First-principles data

Formula, Case, Functional, Remark, "Si 2p3/2 binding energy (referenced to the vacuum level of the adsorbate-free surface, calibrated to one measured line) [eV]", Silicon 2p3/2 core-electron binding energy shift (ΔCEBE) from the same level in the substrate [eV], Initial-state contribution to the Si 2p3/2 core-level shift relative to the substrate peak [eV], Si 2p3/2 final-state shift vs. the substrate line [eV]
"(OH + H)/Si(100)-(2×1) (one pair per dimer, all OH on one side of the row)", "surface Si atom (bonded to O and 2 Si, and to O of the adsorbate; 1.5 Å below the adsorbate-free surface's top heavy atom) beside reacted CO2 (inserted into a surface Si-Si bond), 0.85 nm⁻² coverage", r2SCAN ΔSCF on r2SCAN+rVV10 geometries, other products may be lower, 105.37, 1.80, 1.06, 0.74